DFT results

| Crystal | Symmetry | Theory | Remark | Formation energy from the elements [eV/atom] | measured |
|---|---|---|---|---|---|
| NbS2 (niobium disulphide) | R3m, rhombohedral | TM | doubtful: it includes the strain energy of another functional's geometry | -1.15 | NbS2 (phase not stated): formation enthalpy -1.23 eV/atom (298.15 K) |
| YInSe3 | R3m, rhombohedral | rVV10 | - | -1.17 | - |
| Co2Ge3O8 | C2/m, monoclinic | PBEsol | - | -1.34 | - |
| YNiZn3 | P21/m, monoclinic | PBEsol | - | -0.32 | - |